[HSE06+SOC] magnesium selenide (MgSe) (R3m, #160), free holes: maximum PF/τ at 300 K = 8.4 ×10¹⁰ W/(m K² s), maximum PF/τ at 600 K = 20 ×10¹⁰ W/(m K² s), maximum PF/τ at 900 K = 34 ×10¹⁰ W/(m K² s)
[r²SCAN] SrCa2N2 (P-3m1, #164), at 300 K: third-order anharmonic force in classically sampled thermal configurations as a percent of the harmonic force = 17, four-phonon share of heat-carrying phonon scattering in per cent = 28, 100 × κC/(κP + κC) = 11
[r²SCAN] AlB2-type ScB2 (P6/mmm): mean Sc on-site force constant = 220 N/m, mean B on-site force constant = 234 N/m
[r2SCAN+SOC] AgBi2Se3Cl (P21/m, #11) (remark: The undoped crystal's own electrons and holes change the coefficient by 10 μV/K or more up to 10¹⁸ per cm³ at 600 K and up to 10¹⁹ at 900 K, and the second set's often at heavier doping and lower temperature too. Those values hang on the gap, and on giving electrons and holes the same relaxation time. r2SCAN usually makes a gap too narrow. HSE06 gives these bands a gap of 0.81 eV): smallest principal value of intrinsic σ/τ at 300 K = 9.4e-05 ×10¹⁸ per Ω m s, smallest principal value of intrinsic σ/τ at 600 K = 0.042 ×10¹⁸ per Ω m s, smallest principal value of intrinsic σ/τ at 900 K = 0.40 ×10¹⁸ per Ω m s
[r²SCAN] LaCuSn (P63/mmc, #194): TCR at 300 K = 0.35 % per K, electrical resistivity at 77 K = 6.5 uOhm cm, current-weighted carrier mean free path ℓ (300 K) = 22 nm, transport relaxation time τtr (Drude model, 300 K) = 36 fs, electronic contribution to the thermal conductivity at 300 K (Wiedemann–Franz law) = 22 W/m·K, ħω_p = 2.0 eV
[r²SCAN] YCoC (P42/mmc, #131), at 300 K: median speed of the phonons responsible for heat conduction along the easiest heat-flow direction = 2.5 km s⁻¹, median lifetime of phonons carrying heat along the best-conducting direction = 20 ps
[HSE06+SOC] thallium acetylacetonate (C5H7O2Tl) (Iba2, #45), electrons as charge carriers: maximum PF/τ at 300 K = 6.0 ×10¹⁰ W/(m K² s), maximum PF/τ at 600 K = 12 ×10¹⁰ W/(m K² s), maximum PF/τ at 900 K = 15 ×10¹⁰ W/(m K² s)
[r²SCAN] CsV3O6(SeO3)2 (P63), at 600 K: a-axis lattice thermal conductivity = 1.5 W/m·K, κL along b = 1.5 W/m·K, c-axis lattice thermal conductivity = 0.78 W/m·K